DFT results

BeGeAs2 [R3m, No. 160], (11-20) slab, d_slab = 9.7 Å / GGA-PBE / γ_surf: 0.71 J/m^2
C11b WSi2, (110) slab, d_slab = 13.6 Å / GGA-PBE (remark: doubtful: it includes the strain energy of another functional's geometry) / γ_surf: 2.27 J/m^2
AlB2-type ZrB2 [P6/mmm, No. 191], (11-20) slab, d_slab = 7.8 Å / r²SCAN (remark: doubtful: it includes the strain energy of another functional's geometry) / γ_surf: 3.51 J/m^2
Ni2InBi [Pmn2_1, No. 31], (100) slab, d_slab = 4.0 Å / optB88-vdW / γ_surf: 0.89 J/m^2
Na2Ag3Cl5 [C2/m, No. 12], (010) slab, d_slab = 7.9 Å / r²SCAN (remark: doubtful: it includes the strain energy of another functional's geometry) / γ_surf: 0.35 J/m^2
Rb2SnF6 [P-3m1, No. 164], (11-20) slab, d_slab = 9.3 Å / RPBE (remark: doubtful: it includes the strain energy of another functional's geometry) / γ_surf: 0.25 J/m^2
monoclinic CuF2 [P2_1/c, No. 14], (001) slab, d_slab = 9.4 Å / r²SCAN (remark: doubtful: it includes the strain energy of another functional's geometry) / γ_surf: 0.79 J/m^2
Ta2O5 [Pmmn], (010) surface, 13.1 Å film / GGA-PBE / γ_surf: 0.60 J/m^2
ZnBi [Pbca, No. 61], (001) slab, d_slab = 8.2 Å / PET-OMat-S (machine-learned potential) / γ_surf: 0.12 J/m^2
SiGe2N4 [P2_1/m, No. 11], (010) slab, d_slab = 7.6 Å / DFT-LDA (remark: doubtful: it includes the strain energy of another functional's geometry) / γ_surf: 2.56 J/m^2
CoNiCu [P3m1, No. 156], (11-20) slab, d_slab = 6.3 Å / GGA-PBE / γ_surf: 2.03 J/m^2
tetragonal AgGaS2, (110) slab, d_slab = 4.1 Å / PET-MAD-S 1.6 (machine-learned potential) / γ_surf: 0.40 J/m^2
HfSiC2 [P3m1], (11-20) surface, 5.0 Å film / r²SCAN / γ_surf: 1.85 J/m^2
Ti2GeSi3 [P2/c, No. 13], (001) slab, d_slab = 8.6 Å / SevenNet-l3i5 (machine-learned potential) / γ_surf: 1.56 J/m^2
InAlBi2 [R-3m, No. 166], (11-20) slab, d_slab = 6.4 Å / PET-OMat-S (machine-learned potential) / γ_surf: 0.37 J/m^2
Na4IrO4 [I4/m, No. 87], (001) slab, d_slab = 7.0 Å / GGA-PBE (remark: doubtful: it includes the strain energy of another functional's geometry) / γ_surf: 0.49 J/m^2
K2PbPCl [Cmmm, No. 65], (100) slab, d_slab = 6.5 Å / DFT-LDA / γ_surf: 0.15 J/m^2
LaRhGe3 [I4mm, No. 107], (100) slab, d_slab = 6.7 Å / MACE-MPA-0 (machine-learned potential) / γ_surf: 0.92 J/m^2
L10 NiZn [P4/mmm, No. 123], (110) slab, d_slab = 11.5 Å / WC (remark: doubtful: it includes the strain energy of another functional's geometry) / γ_surf: 1.90 J/m^2
hcp Sc [P63/mmc], (0001) surface, 15.3 Å film / PET-OMat-S (machine-learned potential) / γ_surf: 1.07 J/m^2
cubic BAs [F-43m, No. 216], (110) slab, d_slab = 5.1 Å / PET-OMAD-S+D3(BJ) (machine-learned potential) / γ_surf: 2.02 J/m^2
MnMoO4 [P2/c, No. 13], (001) slab, d_slab = 7.1 Å / DFT-LDA (remark: not the ground state) / γ_surf: 1.53 J/m^2
Co [Fm-3m], (001) surface, 10.4 Å film / GGA-PBEsol / γ_surf: 2.94 J/m^2; vs experimental value: Co (Fm-3m): mean surface energy 2.282 J/m² (high temperature, near melting point)
Mo3WSi8 [Immm, No. 71], (010) slab, d_slab = 11.8 Å / r²SCAN (remark: doubtful: it includes the strain energy of another functional's geometry) / γ_surf: 2.46 J/m^2